Computed values

Co at the fcc Rh Σ5 (310)[001] symmetric tilt GB, replacing the most tightly squeezed rhodium atom, one solute atom for every 0.91 nm²
functional: r²SCAN
remark: this method missed its lab check
segregation energy ΔE_seg from a bulk Rh substitutional site (negative if bound): -0.05 eV